Computed values

When a free-standing (100) film of 3 cation layers cut from anatase (I41/amd) TiO2 (bare) is calculated with r2SCAN on r2SCAN+rVV10 geometries (remark: not checked against measurements; it may have no barrier to the lower form; these methods wrongly put other TiO2 phases below rutile; only metastable), the energy relative to the bulk rutile (P42/mnm) phase is 607.6 meV per cation.